DFT results

surface-hydroxylated anatase TiO₂(001) (4.7 OH_t/nm²), Br atom (in Br2Ti; bonded to Ti; accepting an H bond from O; one of 2 alike) of the adsorbed product of the step O-H* + O-TiBr3* → (O)2TiBr2* + HBr (earlier: TiBr4 binds at O-H and loses Br as HBr), coverage 0.78 per nm² / r2SCAN+rVV10 (remark: the real surface's full reconstruction is left out; the product may have lower forms) / r(Br-Ti) 2.37 Å / r(H···A) as hydrogen-bond acceptor from O–H 2.57 Å / perpendicular height above the outermost heavy atom of the adsorbate-free substrate 2.5 Å